Hf5Sc3P8 (space group R-3m, #166) by HSE06 -> density of states within about 0.4 eV of the Fermi energy 0.293 states/eV per atom, GH 85.42 GPa, isotropic Young's modulus in the Voigt–Reuss–Hill (VRH) scheme 211.4 GPa, C11 242.5 GPa, C12 66.00 GPa, C13 94.11 GPa
Ru5Fe3Ir (space group Imm2, #44) by HSE06 (remark: doubtful: it includes the strain energy of another functional's geometry) -> mixing enthalpy with respect to I4/mmm IrRu8 and I4/mmm IrFe8 -51.82 meV atom⁻¹
Au4PdCa5, (110) surface slab, thickness of about 8 Å, with substitution of the outermost Au by Ag by PBEsol -> density of states within about 0.2 eV of the Fermi energy 0.582 states/eV per atom
OsRu2P12 (space group P1, #1) by r2SCAN -> electron effective mass 0.48 mₑ
GaCsSe2 (space group C2/c, #15), (100) face, 10.5 Å slab by PET-MAD-S 1.6 (machine-learned potential) -> surface energy per unit area 0.23 J/m^2
Bi2Mg2KRb (space group P4mm, #99) by r2SCAN -> average volume per atom 34.9 Å³/atom
W2NbGe2Si4 (space group I4mm, #107), (110) face, 9.2 Å slab by HSE06 (remark: doubtful: it includes the strain energy of another functional's geometry) -> surface energy per unit area 2.31 J/m^2
ZnLiKTe2 (space group I-4m2, #119), neutral Li interstitial (Li_i), relative to the pure elements, supercell of 25 atoms by LDA (remark: doubtful: it includes the strain energy of another functional's geometry) -> formation energy E_f 0.56 eV
Ga2Ru (space group Fddd, #70), (001) face, 10.8 Å slab by r2SCAN -> work function Φ 4.38 eV
stannite-type CdCu2SiTe4, Ca substituting for Cu (CaCu), substitution level 1/8 by PBEsol -> calculated max. energy gap near EF 0.304 eV, calculated E_LUMO − E_HOMO 0.000 eV
FeCuSr2O3S (space group P4/nmm, #129), (100) face, 3.8 Å slab by HSE03 (remark: doubtful: this k-mesh is coarse for a metal) -> work function Φ 3.10 eV
ZrRb2Br6 (space group I4/m, #87), neutral interstitial Ar (Ar_i), relative to the pure elements, supercell of 36 atoms by PBEsol -> formation energy E_f 0.90 eV
AlAu8 (space group C2/m, #12) by PBEsol -> unit-cell edge length a 9.613 Å, unit-cell parameter b 8.791 Å, unit-cell parameter c 3.896 Å, ρ 17.64 g/cc, mean NN distance 2.806 Å, lattice parameter β (conventional cell) 113.6 °
wattersite Hg5CrO6 by PBEsol -> E_f -0.83 eV/atom
CrLaS3 (space group Pnma, #62) by r2SCAN -> average volume per atom 19.9 Å³/atom
Y4Au3Zn (space group P4/mmm) by r2SCAN -> density of states within about 0.4 eV of the Fermi energy 0.596 states/eV per atom